We ran RPBE + Boltzmann transport with electron-phonon scattering on L12 Ir₃Sc (remark: the same calculation in r2SCAN missed its lab check) and found that its resistivity due to electron-phonon scattering at 295 K is 23.1 micro-ohm cm and its phonon-limited electron mean free path at 295 K, calculated as ρλ divided by the phonon-limited resistivity is 2.73 nm. We ran r2SCAN meta-GGA on the 12 O atoms (those within 4 Å of the defect) at an O vacancy (charge 0; the missing O was bonded to 1 In, 2 Ga and 1 Zn; nearest metals Ga at 1.6 Å, Ga at 1.7 Å, Zn at 1.8 Å, In at 2.8 Å and Ga at 3.2 Å) in amorphous In-Ga-Zn oxide (In:Ga:Zn = 1:3:6) (remark: not checked against measurements; a learned potential made the glass) and found that its average O 1s XPS binding-energy shift (initial-state approximation, referenced to the same atoms without the defect) is 0.01 eV. We ran r²SCAN+rVV10 on the reaction F(g) → F(surface) on initially bare Mo(110), after adsorbing 1.2 F per nm² (0.84 nm² cell) (remark: this method missed its lab check) and found that its mean energy of reaction for building up this coverage from zero is -5.16 eV. We ran r2SCAN meta-GGA on a Ga atom (bonded to 5 O; 2.61 Å from the defect) at interstitial H (charge +1; as a hydroxyl; nearest metals Ga at 2.5 Å, Ga at 2.6 Å, Ga at 2.7 Å, In at 2.8 Å and Zn at 2.8 Å) in amorphous InGaZnO4 (cooled at 270 K/ps) (remark: not checked against measurements; a learned potential made the glass; without the cell's charged background, about 0.2 eV higher per unit of positive charge; with the core hole its sign may differ) and found that its initial-state chemical shift of the Ga 1s binding energy from its mean in the defect-free film is -0.06 eV and its initial-state contribution to the Ga 1s binding energy shift, referenced to the same atom with no defect present is 0.27 eV.